Computed values

crystal	space group	method	shear modulus G [GPa]	Young's modulus of elasticity [GPa]	measured
LiCaAlF6 (LiCAF)	-	r2SCAN+rVV10	40	102	Young's modulus = 96 GPa (trigonal, 300 K)
Cu5O2(AsO4)2	P-1	r2SCAN+U	45	115	-
K4BaNb5O15	P4/mmm	r2SCAN	111	276	-
MgSb2Se4	C2/m	r2SCAN+rVV10	12	32	-
Au9Si2O8(NO3)	P1	r2SCAN	13	34	-
LiZr16As15	Im-3m	r2SCAN	63	161	-
SrAg8In4	I4/mmm	r2SCAN	14	39	-
La3IrPt	C2/m	r2SCAN	18	48	-
pyrochlore Ca2Ta2O7	-	r2SCAN	108	266	-
MgGeBr4	R-3m	r2SCAN+rVV10	11	28	-
Ni4SiP	Pnma	r2SCAN	65	176	-
Cu2Ga2Te3Se	C2	r2SCAN+rVV10	29	75	-